CF4 adsorbed on Rh(111); rev-vdW-DF2; d_max(F-C) within the adsorbate 1.34 Å